DFT results

Task: estimate the DFT-r2SCAN result for MgCd₂Zn₂Se₅ (No. 44).
Answer: lowest optical phonon at the zone centre (negative if imaginary) 35.20 cm⁻¹

Q: What does WC give for CrB-type YGe (Cmcm) (+3.6% shear strain between [010] and [100])?
A: The density of states within about 0.2 eV of the Fermi level is 0.518 states/eV per atom and the mean Fermi velocity is 4.461 10⁵ m/s.

Task: estimate the DFT-PBEsol result for CaZn₂As₂ (No. 164) (under biaxial strain of -1% in the (0001) plane) (remark: doubtful).
Answer: mean electron mass 0.21 electron masses

Task: estimate the DFT-HSE06 result for D022 Pd₃In (under biaxial strain of +1% in the (110) plane).
Answer: lowest optical phonon at the zone centre (negative if imaginary) 129.3 cm⁻¹

Q: What does DFT-PBEsol give for Ti₃NbAl₄ (No. 6) (remark: without LO-TO splitting)?
A: The top optical phonon is 363 cm⁻¹.

Q: What does DFT-r2SCAN give for Co₄Sb₃AsS₄ (No. 1)?
A: The energy of formation is -0.38 eV per atom.

Q: What does MS-PBEl give for CsNaAg2Te2 (P-3m1)?
A: The computed band gap is 0.60 eV.

Q: What does DFT-r2SCAN give for Sc4ZrZn (P4/mmm)?
A: The volume is 22.6 Å³ per atom.

Task: estimate the BEEF-vdW result for YNiAl2 (Cmcm).
Answer: computed band gap 0.00 eV

Q: What does DFT-PBEsol give for CdGe₂ZnO₄ (No. 6)?
A: The highest zone-centre vibration of the computed cell is 644.9 cm⁻¹.

Task: estimate the SOGGA result for CuCdGaS3 (Cm).
Answer: volume 20.0 Å³ per atom

Task: estimate the DFT-r2SCAN result for Cs2AgF3 (Immm).
Answer: density 5.354 g/cm³, mean distance to the nearest neighbour 2.632 Å, lattice constant a 3.898 Å, lattice constant b 5.764 Å, lattice constant c 11.89 Å and mean distance from the Cs site to its 6 nearest neighbours 2.948 Å

Q: What does DFT-r2SCAN give for Co₂Ni₃Ag (No. 123) (under biaxial strain of +1.5% in the (001) plane)?
A: The strain normal to the (001) plane is -1.907 %.

Q: What does DFT-r2SCAN give for Sc₂AlGaN₄ (No. 12) (under biaxial strain of +1.2% in the (001) plane)?
A: The lattice constant a is 10.14 Å, the lattice constant b is 3.112 Å, the lattice constant c is 5.289 Å, the density is 4.921 g/cm³, the mean distance to the nearest neighbour is 2.107 Å and the shortest distance from N to its first shell of neighbours is 2.060 Å.

Experimentally, GeSe2 (phase not stated) has a refractive index of 3.32 (at 589 nm, greatest principal value).
Task: estimate the DFT-r2SCAN result for germanium diselenide (No. 122).
Answer: lowest optical phonon at the zone centre (negative if imaginary) 57.59 cm⁻¹, mean electronic relative permittivity 6.522, long-wavelength refractive index (mean over directions) 2.554 and birefringence (extraordinary less ordinary index) 0.066

Q: What does DFT-PBEsol give for Zr₃Mn₂Pd (No. 123) (remark: without LO-TO splitting)?
A: The top optical phonon is 255 cm⁻¹.

Task: estimate the DFT-PBEsol result for TlGaPBi (No. 9).
Answer: volume 28.7 Å³ per atom

Q: What does PET-OMAD-S (machine-learned potential) give for In₂Al₂PSb₂As (No. 5)?
A: The bulk modulus is 56 GPa.

Q: What does HSE06+D3 give for F (Fmmm) (at 1 GPa) (remark: without LO-TO splitting)?
A: The top optical phonon is 1102 cm⁻¹.

Task: estimate the rev-vdW-DF2 result for TiTaGaC (No. 164) (remark: doubtful: it includes the strain energy of another functional's geometry).
Answer: energy of formation -0.70 eV per atom

Task: estimate the SG4 result for NbZr₅C₆ (No. 164).
Answer: computed band gap 0.00 eV

Task: estimate the MN15-L result for FeRhNi (No. 107).
Answer: density of states within about 0.2 eV of the Fermi level 0.908 states/eV per atom, mean Fermi velocity 3.789 10⁵ m/s, spin polarisation near the Fermi level -57.37 % and largest spin moment on one atom 3.199 μB

Task: estimate the optB88-vdW result for ZrCu₂Ga (No. 225) (-2.25% uniaxial deformation along [111]).
Answer: volume 14.9 Å³ per atom

Experiment gives unstrained LiNbO3 (R3c) a refractive index of 2.2 (average index).
Q: What does HSE06+BSE give for ferroelectric LN (sheared by +3.6% between the [0001] and [1-100] axes)?
A: The binding energy of the lowest direct exciton is 0.589 eV, the energy of the lowest bright exciton is 4.607 eV and the refractive index at 589 nm with excitons is 2.359.

Q: What does DFT-r2SCAN give for Ta2W2CN3 (Pm)?
A: The energy of formation is -0.76 eV per atom.

Q: What does PET-OMat-S (machine-learned potential) give for Sc₂TeSe (No. 194)?
A: The elastic constant C44 is 58.14 GPa, the Poisson's ratio (Hill average) is 0.266, the longitudinal speed of sound in a polycrystal is 4.785 km/s, the transverse speed of sound in a polycrystal is 2.703 km/s and the elastic Debye temperature is 315.8 K.

Task: estimate the DFT-HSE06 result for Al₃PAs₂ (No. 44) (under biaxial strain of +1.5% in the (001) plane).
Answer: computed smallest direct gap 2.332 eV

Experiment gives unstrained Al2O3 (α (sapphire), R-3c) a band gap of 8.8 eV.
Task: estimate the N12-SX result for aluminum oxide (No. 160) (under biaxial strain of +1.5% in the (0001) plane).
Answer: computed smallest direct gap 6.285 eV

Task: estimate the GW (G0W0@HSE06) result for cubic perovskite YAlO3 (Pm-3m).
Answer: computed smallest direct gap 5.905 eV

Task: estimate the MS-B86bl result for Pb₃GeSe₄ (No. 123).
Answer: computed band gap 0.28 eV

Q: What does SevenNet-0 (machine-learned potential) give for Nd2AuZnSi2 (P-6m2)?
A: The shear modulus (Hill average) is 23.11 GPa, the Young's modulus (Hill average) is 63.43 GPa, the elastic constant C11 is 128.4 GPa, the elastic constant C12 is 81.16 GPa, the elastic constant C13 is 64.33 GPa and the elastic constant C33 is 90.83 GPa.

Task: estimate the r2SCAN+D3(BJ) result for Sc₄Ge₂Br₃Cl (No. 8) (lattice parameters set to Y₄Ge₂Br₃Cl values).
Answer: computed smallest direct gap 0.594 eV